Calculated properties

NbLu2KO6 in P2_1/c
functional: MACE-MPA-0 (machine-learned potential)
lowest zone-center optical phonon frequency (negative if imaginary): -40.27 1/cm

LaMg2Sr in Fm-3m
functional: r²SCAN
lowest zone-center optical phonon frequency (negative if imaginary): 107.1 1/cm

Zn2AgZr in Fm-3m
functional: N12
lowest zone-center optical phonon frequency (negative if imaginary): 129.4 1/cm
reflectivity R(λ = 589 nm): 48.28 %
index of refraction at 589 nm: 3.002
extinction coefficient κ (λ = 589 nm): 2.683
index of refraction at 193 nm: 1.592
extinction coefficient κ (λ = 193 nm): 2.605

NiCo3Fe in P2_1/m
functional: MACE-MPA-0 (machine-learned potential)
lowest zone-center optical phonon frequency (negative if imaginary): 144.2 1/cm

Cd8Pt in I4/mmm
functional: PBEsol
lowest zone-center optical phonon frequency (negative if imaginary): 54.60 1/cm

ordered Si0.5Ge0.25Sn0.25 in Pmm2, +4.5% (001) biaxial strain
functional: GFN1-xTB (tight binding)
lowest zone-center optical phonon frequency (negative if imaginary): 67.41 1/cm

In3Y3Si in Imm2
functional: PET-OMat-S (machine-learned potential)
lowest zone-center optical phonon frequency (negative if imaginary): 41.00 1/cm

NiIr5Si6 in C2/m
functional: MACE-MPA-0 (machine-learned potential)
lowest zone-center optical phonon frequency (negative if imaginary): 25.00 1/cm

PdCo2La6 in P-31m
functional: PBEsol
lowest zone-center optical phonon frequency (negative if imaginary): 33.63 1/cm

Al2LuLaO6 in R32
functional: PBEsol
lowest zone-center optical phonon frequency (negative if imaginary): -114.1 1/cm
relative permittivity ε_r (electronic contribution, averaged over directions): 4.496
n_∞ (orientational average): 2.120
refractive index difference n_e − n_o: -0.033

CuCo2Ti3 in P4/mmm
functional: EAM (force field)
lowest zone-center optical phonon frequency (negative if imaginary): 127.7 1/cm

CrBrI2 in Amm2
functional: rVV10
remark: not the ground state
lowest zone-center optical phonon frequency (negative if imaginary): 37.90 1/cm